First-principles data

tetragonal tantalum niobium palladium selenide Ta₆NbPdSe [P4/nmm] by rev-vdW-DF2 → density 14.08 g/cm³, energy above competing phases 3 meV/atom, states at Fermi level 0.77 per eV per atom
trigonal Ag₂B₄O₇ [P31m], without spin polarization by r2SCAN meta-GGA → density 4.22 g/cm³, cohesive energy 5.82 eV/atom